vdW-DF2 run on BaSr₃Cu₂ (110) surface (space group C2/m, no. 12), 4.2 Å thick film (remark: doubtful: it includes the strain energy of another functional's geometry) finished: surface energy γ = 0.38 J m-2
SCAN run on Mg2C (space group Fm-3m), (111) surface, 15.7 Å film (remark: doubtful: it includes the strain energy of another functional's geometry) finished: surface energy γ = 1.00 J m-2
DFT-LDA run on Ca₂CdO₃ (001) surface (space group Immm, no. 71), 15.0 Å thick film (remark: doubtful: it includes the strain energy of another functional's geometry) finished: surface energy γ = 1.81 J m-2
GGA-PBEsol run on Y₂ScInN₄ (100) surface (space group Pmm2, no. 25), 11.9 Å thick film finished: surface energy γ = 1.00 J m-2
WC run on YRu₂Ge₂ (100) surface (space group I4/mmm, no. 139), 8.4 Å thick film (remark: doubtful: it includes the strain energy of another functional's geometry) finished: surface energy γ = 2.11 J m-2
MS1 run on Ni3Si4 (space group C2/m), (010) surface, 3.6 Å film (remark: doubtful: it includes the strain energy of another functional's geometry) finished: surface energy γ = 1.69 J m-2
BEEF-vdW run on TiIr₂RhAl₄ (112̄0) surface (space group R3̄m, no. 166), 10.7 Å thick film (remark: not the ground state; doubtful: it includes the strain energy of another functional's geometry) finished: surface energy γ = 1.62 J m-2
HSE run on CdTe (space group Pnma), (001) surface, 7.7 Å film (remark: doubtful: the cells may differ in a second way, such as a distortion that only some of them made, so their differences needn't come from the stated change) finished: surface energy γ = 0.07 J m-2
PET-OMat-S (machine-learned potential) run on Tl₂WCl₄Br₂ (001) surface (space group C2/m, no. 12), 11.4 Å thick film finished: surface energy γ = 0.03 J m-2
MEAM (force field) run on Mn2Fe2Co (space group Fmmm), (010) surface, 7.9 Å film finished: surface energy γ = 1.99 J m-2
r²SCAN run on In₄GaAs₄Sb (100) surface (space group Imm2, no. 44), 8.6 Å thick film finished: surface energy γ = 0.51 J m-2
MACE-MPA-0+D3(BJ) (machine-learned potential) run on Ba₂Zr₃O₈ (110) surface (space group C2/m, no. 12), 17.2 Å thick film finished: surface energy γ = 0.94 J m-2
TPSS run on SrCaMgAsSb (space group Cmc21), (100) surface, 9.0 Å film (remark: doubtful: it includes the strain energy of another functional's geometry) finished: surface energy γ = 0.82 J m-2
PET-OMat-S (machine-learned potential) run on IrCu₃ (100) surface (space group P4/nmm, no. 129), 5.4 Å thick film finished: surface energy γ = 1.90 J m-2
GGA-PBEsol run on Y₄ZnAl (110) surface (space group P4/mmm, no. 123), 9.9 Å thick film finished: surface energy γ = 1.08 J m-2
r²SCAN+SOC run on MgPtIn (100) surface (space group I4mm, no. 107), 8.7 Å thick film finished: surface energy γ = 1.23 J m-2